intermetallic Eu₂Pd₂Sn (space group P4/mbm, #127) was studied in PBE+U, where its maximum spin magnetic moment on a single atom equals 6.730 μB.
Within GW (G0W0@PBE), SnSi₃Ge₄ (space group P4̄3m, #215) (-2.25% (111) biaxial strain) is found to have a calculated Eg of 0.42 eV.